With WC, we obtain for BeCN₂ [I4̄m2, No. 119] (pressurized to 5 GPa) a computed energy gap of 3.57 eV.